Simulation summary

## amorphous InZnO_x (In/Zn = 1/2), O atom (bonded to 2 In and 2 Zn; to 2 In and 3 Zn without the defect; 2.59 Å from the defect) at an O vacancy (charge +2; the missing O was bonded to 1 In and 3 Zn; nearest metals Zn at 2.1 Å, Zn at 2.3 Å, In at 2.6 Å, Zn at 2.9 Å and Zn at 2.9 Å)
r2SCAN meta-GGA results
remark: not checked against measurements; a learned potential made the glass; without the cell's charged background, about 0.2 eV higher per unit of positive charge; with the core hole its sign may differ
ΔE$_B$(O 1s, initial state) with respect to the pristine-film O average: 0.58 eV
ΔE$_B$(O 1s, initial state) with respect to the same site in the defect-free cell: 0.34 eV

## amorphous In-Zn oxide (In:Zn = 2:1), O atom (bonded to 4 In; 3.84 Å from the defect) at an O vacancy holding two H (charge +2; as one H on metal and a hydroxyl; the missing O was bonded to 3 In and 1 Zn; nearest metals In at 2.1 Å, In at 2.1 Å, In at 2.6 Å, Zn at 2.9 Å and In at 3.2 Å)
r2SCAN meta-GGA results
remark: not checked against measurements; a learned potential made the glass; without the cell's charged background, about 0.2 eV higher per unit of positive charge; with the core hole its sign may differ
ΔE$_B$(O 1s, initial state) with respect to the pristine-film O average: 0.32 eV
ΔE$_B$(O 1s, initial state) with respect to the same site in the defect-free cell: -0.02 eV

## amorphous Ga-Zn oxide (Ga:Zn = 1:5), O atom (bonded to 1 Ga and 2 Zn; 3.30 Å from the defect) at interstitial H (charge +1; as a hydroxyl; nearest metals Zn at 2.4 Å, Zn at 2.5 Å, Zn at 2.6 Å, Zn at 2.6 Å and Ga at 2.8 Å)
r2SCAN meta-GGA results
remark: not checked against measurements; a learned potential made the glass; without the cell's charged background, about 0.2 eV higher per unit of positive charge; with the core hole its sign may differ
ΔE$_B$(O 1s, initial state) with respect to the pristine-film O average: -0.24 eV
ΔE$_B$(O 1s, initial state) with respect to the same site in the defect-free cell: 0.07 eV

## amorphous Ga2O3, O atom (bonded to 3 Ga; 3.63 Å from the defect) at interstitial H (charge +1; as a hydroxyl; nearest metals Ga at 2.3 Å, Ga at 2.4 Å, Ga at 2.7 Å, Ga at 2.7 Å and Ga at 3.0 Å)
r2SCAN meta-GGA results
remark: not checked against measurements; a learned potential made the glass; without the cell's charged background, about 0.2 eV higher per unit of positive charge; with the core hole its sign may differ
ΔE$_B$(O 1s, initial state) with respect to the pristine-film O average: 0.27 eV
ΔE$_B$(O 1s, initial state) with respect to the same site in the defect-free cell: 0.26 eV